{"formula": "In2Ga2AlP5", "sg": "R3m", "case": "(11-20) surface, 7.9 Å film", "xc": "HSEsol", "calculated electronic band gap [eV]": 2.0}
{"formula": "GaB₂N₂As", "sg": "#8", "case": "(010) surface plane, 6.0-Å-thick slab", "xc": "LDA", "remark": "doubtful: the cells may differ in a second way, such as a distortion that only some of them made, so their differences needn't come from the stated change", "calculated electronic band gap [eV]": 1.5}